GGA-PBEsol run on Zr2Hg3 (No. 139) finished: net magnetization = 0.0 μ_B/atom
r²SCAN+rVV10 run on Hf8InSi8Sb4Te4 (Cmmm) finished: net magnetization = 0.0 μ_B/atom
r²SCAN+D4 run on BiTe3 (No. 63) finished: net magnetization = 0.0 μ_B/atom
r²SCAN run on Ba2Pt2AgZn (P-4m2) finished: net magnetization = 0.0 μ_B/atom
r²SCAN+rVV10 run on HgAl2O4 (No. 227) finished: net magnetization = 0.0 μ_B/atom
r²SCAN run on CsNa2Th4Mg6P6N4F (I4/mmm) finished: net magnetization = 0.0 μ_B/atom
r²SCAN run on MnTi2O5 (Cmcm) finished: net magnetization = 0.0 μ_B/atom
r²SCAN run on Ti2W11Al5 (No. 10) finished: net magnetization = 0.0 μ_B/atom
r²SCAN run on PbLu6Bi9Te24 (No. 160) finished: net magnetization = 0.0 μ_B/atom
r²SCAN run on Y2HfN2 (No. 164) finished: net magnetization = 0.0 μ_B/atom
r²SCAN run on In3Zr6N4 (No. 187) finished: net magnetization = 0.0 μ_B/atom
r²SCAN run on beta-MnNi finished: net magnetization = 2.4 μ_B/atom